Calculated properties

- amorphous InGaZnO₄ generated with a cooling rate of 3 K/ps, In atom (bonded to 6 O at 2.07 to 2.42 Å), no defects, quench #4: LAK on r2SCAN geometries (remark: such values missed their lab check, which had only other elements; a learned potential made the glass) quadrupole coupling C_Q of ¹¹⁵In -251 MHz